Simulation summary

Within Boltzmann transport with scattering in proportion to the density of states (r2SCAN's bands fitted to HSE06's, with spin-orbit coupling), Y2SiCl2 in P63mc (temperature: 600, bands: hse06) is found to have a thermopower of the undoped material at 600 K with DOS-proportional scattering of -263 μV K⁻¹.